First-principles data

compound & space group & system & theory & remark & result \\
\hline
FeZn2 & I41/amd & (001)-oriented surface, slab thickness = 5.4 Å & PBEsol+DMFT & - & largest lasting moment of a d shell in the paramagnet 1.833 μB; largest instantaneous moment of a d shell 2.202 μB; mass enhancement of the quasiparticles 7.281 \\
WRuCoSi3 & Pmm2 & - & PBEsol+DMFT & - & largest lasting moment of a d shell in the paramagnet 0.060 μB; largest instantaneous moment of a d shell 1.427 μB; mass enhancement of the quasiparticles 1.068 \\
NaGdCoWO6 & P21 & - & PBEsol+DMFT & - & largest lasting moment of a d shell in the paramagnet 2.800 μB; largest instantaneous moment of a d shell 2.844 μB \\
TaFe2Sn & Fm-3m & Sn_Ta^{×}, supercell size: 32 atoms & PBEsol+DMFT & not the ground state & largest lasting moment of a d shell in the paramagnet 0.907 μB; largest instantaneous moment of a d shell 1.862 μB \\
TaCo2Al & Fm-3m & - & PBEsol+DMFT & - & largest lasting moment of a d shell in the paramagnet 0.474 μB; largest instantaneous moment of a d shell 1.449 μB \\
full-Heusler Co2FeAl & - & Cu_Fe, 25% Cu substitution & PBEsol+DMFT & - & largest lasting moment of a d shell in the paramagnet 2.524 μB; largest instantaneous moment of a d shell 2.750 μB \\
ordered Ba0.5Ca0.5NiSi & P4mm & Lu_Ba, substitution level 1/4 & PBEsol+DMFT & - & largest lasting moment of a d shell in the paramagnet 0.052 μB; largest instantaneous moment of a d shell 0.977 μB \\
TaMoFe4 & F-43m & Fe_Ta^{×}, supercell size: 24 atoms & PBEsol+DMFT & - & largest lasting moment of a d shell in the paramagnet 1.128 μB; largest instantaneous moment of a d shell 2.119 μB \\